Within DFT-PBEsol, GaAlNSb (No. 156) is found to have a formation energy of 0.03 eV atom⁻¹.

BST50 (No. 160) ((0001)-plane biaxial strain: +0.75%) was studied in DFT-PBEsol, where its unit-cell edge length a equals 5.627 angstrom, its c equals 13.67 angstrom, its ρ equals 5.538 g/cm³, its mean nearest-neighbour distance equals 2.060 angstrom, its shortest Ba–X distance (X in the first shell) equals 2.747 angstrom and its longest Ba–X distance (X = first-shell neighbor) equals 2.850 angstrom.

Ga4Al2P5Sb (No. 8) ((010)-plane biaxial strain: -0.8%) was studied in DFT-PBEsol, where its harmonic mean of the directional hole effective masses equals 0.204 m_0, its E(ε) − E(0) equals 1.550 meV atom⁻¹ and its mean biaxial stress (tension positive) equals -1.349 GPa.

As measured, ZrC (Fm-3m) has a density of 6.51 g/cm³ and a = 4.698 Å (face-centred cubic). cubic zirconium carbide was studied in DFT-PBE, where its ρ equals 6.571 g/cm³, its mean nearest-neighbour distance equals 2.354 angstrom, its unit-cell edge length a equals 4.708 angstrom and its average Zr-site bond length (6 nearest neighbors) equals 2.354 angstrom.

Within WC, LaPd2As2 (I4/mmm) is found to have a density of states within about 0.2 eV of the Fermi energy of 0.334 states/eV per atom.

Within WC, Hf2SnGeO8 (No. 65) is found to have a theoretical band gap of 1.95 eV.

A nanosheet of cadmium bromide (using the CdCl2 cell parameters) was studied in DFT-PBEsol, where its theoretical band gap equals 3.31 eV.

MgCdGa4O8 (No. 216) was studied in DFT-PBEsol, where its compression modulus equals 174 GPa.

Within HSE06@PBE, In5GaP6 (No. 115) is found to have a theoretical minimum vertical band gap of 1.455 eV.

When Si3N4 (amorphous) is measured, the electronic permittivity is 3.8 and the refractive index is 1.99 (293 K). willemite-II Si3N4 (I-43d) was studied in DFT-PBEsol, where its lowest optical-branch frequency at the BZ center (negative for an imaginary mode) equals 273.1 cm^-1, its mean electronic dielectric constant ε_∞ equals 4.732, its n_avg (long-wavelength limit, mean over directions) equals 2.175 and its refractive index difference n_e − n_o equals 0.000.

Measurements on GaAs (cubic, F-43m) at ambient pressure find a density of 5.32 g/cm³ (298 K). SC16 gallium arsenide (No. 205) (under 1 GPa) was studied in DFT-PBEsol, where its unit-cell edge length a equals 6.896 angstrom, its ρ equals 5.859 g/cm³, its mean nearest-neighbour distance equals 2.422 angstrom, its shortest As–X distance (X in the first shell) equals 2.422 angstrom, its longest As–X distance (X = first-shell neighbor) equals 2.485 angstrom and its volume strain ε_V equals -1.425 %.

Within DFT (LDA), ZrSiO4 (F-43m) (-1% biaxial strain in the (110) plane) is found to have a lowest optical-branch frequency at the BZ center (negative for an imaginary mode) of -59.56 cm^-1.

Within DFT-r2SCAN, Y3ScIn2N6 (No. 47) ((001)-plane biaxial strain: +1%) is found to have a longest N–X distance (X = first-shell neighbor) of 2.442 angstrom and an ε_⊥ (normal to the (001) plane) of -0.505 %.

VPtSSe3 (No. 156) was studied in PBE+D3(BJ), where its unit-cell edge length a equals 3.557 angstrom, its c equals 10.54 angstrom, its ρ equals 7.403 g/cm³, its mean nearest-neighbour distance equals 2.473 angstrom, its shortest Pt–X distance (X in the first shell) equals 2.401 angstrom and its longest Pt–X distance (X = first-shell neighbor) equals 2.479 angstrom.

BTO (No. 38) ((100)-plane biaxial strain: -1%) was studied in PET-OMAD-S (machine-learned potential), where its E(ε) − E(0) equals 1.492 meV atom⁻¹ and its mean biaxial stress (tension positive) equals -1.871 GPa.

Within DFT (LDA), Hf2Se3Te (Cm) (P3m1 order) (remark: doubtful: it includes the strain energy of another functional's geometry) is found to have a configurational energy (P21/m ordering taken as zero) of -2.946 meV atom⁻¹.